DFT results

1. tetragonal Mn$_3$Co$_4$Sn (I4/mmm, no. 139): PET-OMat-S (machine-learned potential) shear modulus (Hill average) 88.57 GPa, Young's modulus (Hill average) 230.3 GPa, elastic constant C11 324.9 GPa, elastic constant C12 92.29 GPa, elastic constant C13 154.9 GPa, elastic constant C33 275.9 GPa
2. rhombohedral SrCaS$_2$ (R$\bar{3}$m, no. 166): DFT-PBEsol formation energy -2.21 eV/atom
3. monoclinic La$_2$ScSbTe$_6$ (Cm, no. 8): HSE06+D3(BJ) mean electron effective mass 0.55 m_e
4. cubic Hf$_3$Sb (Pm$\bar{3}$n, no. 223): hybrid DFT (HSE06) density of states within about 0.2 eV of the Fermi level 0.956 states/eV per atom